Calculated properties

An O atom (neighbours Ga at 1.90 Å (which has 5 O), In at 2.03 Å (4 O), In at 2.04 Å (5 O)) in amorphous oxide of In and Ga in the atomic ratio 2:1 (quenched sample no. 1, free of defects, convolved with a 1 eV broadening function, energies calibrated on the observed peak of ZnO) was studied in LAK with a full core hole on r²SCAN geometries (remark: such values missed their lab check; a learned potential made the glass), where its peak energy of the O K-edge absorption (5th of 5 peaks) equals 546.6 eV.
An O atom (neighbours Ga at 1.83 Å (which has 4 O), In at 2.08 Å (5 O), In at 2.22 Å (6 O)) in amorphous oxide of In and Ga in the atomic ratio 1:1 (quenched sample no. 5, free of defects, convolved with a 1 eV broadening function, energies calibrated on the observed peak of ZnO) was studied in r²SCAN with half a core hole (remark: such values missed their lab check; a learned potential made the glass), where its peak energy of the O K-edge absorption (5th of 5 peaks) equals 542.8 eV.
Within LAK with a full core hole on r²SCAN geometries, an O atom (neighbours In at 2.09 Å (which has 5 O), In at 2.10 Å (5 O), In at 2.15 Å (5 O)) in a-In–Ga–Zn–O with cation ratio In:Ga:Zn = 3:1:2 (quenched sample no. 6, free of defects, convolved with a 1 eV broadening function, energies calibrated on the observed peak of ZnO) (remark: such values missed their lab check; a learned potential made the glass) is found to have a peak energy of the O K-edge absorption (5th of 5 peaks) of 545.8 eV.
An O atom (neighbours Ga at 1.89 Å (which has 5 O), Ga at 1.95 Å (6 O), Ga at 2.02 Å (5 O)) in amorphous oxide of In and Ga in the atomic ratio 1:5 (quenched sample no. 8, free of defects, convolved with a 1 eV broadening function, energies calibrated on the observed peak of ZnO) was studied in r²SCAN with half a core hole (remark: such values missed their lab check; a learned potential made the glass), where its peak energy of the O K-edge absorption (5th of 5 peaks) equals 544.4 eV.